Calculated properties

Task: estimate the LAK on r2SCAN geometries result for a Ga atom (neighbours O at 1.79, 1.84 and 1.85 Å; nearest metal Zn at 2.97 Å; 2.17 Å from the defect) at an O vacancy holding one H (charge 0; as H on metal; the missing O was bonded to 2 Ga and 2 Zn; nearest metals Zn at 1.7 Å, Zn at 2.0 Å, Ga at 2.2 Å, Ga at 2.4 Å and Zn at 3.4 Å) in glassy InGaZnO$_{4}$ (remark: a learned potential made the glass; this form is never the stable one in HSE06).
Answer: s contribution to the local spin moment in the PAW sphere 0.035 electrons, l = 1 projected spin population in the atom's PAW augmentation sphere 0.071 electrons and d spin density integrated over the atom's PAW sphere 0.019 electrons

Q: What does DD-PBE0 on HSE06 geometries give for the point defect Au$_\text{C}$ in cubic diamond (C) (charge +2, spin 1/2, about C3v symmetry, nucleus: C with 4 C at 1.52 to 1.55 Å, 2.25 Å from the atom with the most spin, mean of 3 alike)?
A: The ¹³C isotropic hyperfine parameter a$_{iso}$ is 31.4 MHz, the ¹³C anisotropic hyperfine parameter b (A∥ = a + 2b) is 4.86 MHz and the ∫(ρ↑ − ρ↓) dV over the atom's Voronoi cell is 0.037 electrons.